DFT results

According to r2SCAN+rVV10, the reaction Ca-O + H2O → Ca-OH + H-O of one molecule with one Ca-O bond in amorphous CaMgSi2O6 (at one 2.45 Å bond picked for a low transition state and for a low product, with the attacked Ca bonded to 5 O, and the leaving O to 1 Si, 1 Mg and 1 Ca at angles of 98° and 137° to the bond, at the transition state) (remark: a learned potential made the glass; other bonds change too) has an interatomic distance from the attacked Ca center to the leaving-group O of 3.16 Å, a distance between the attacked Ca and the O of the molecule of 2.25 Å, a distance of the transferred hydrogen atom from the molecule's oxygen atom of 1.37 Å and an O···H distance (leaving atom to transferred atom) of 1.06 Å.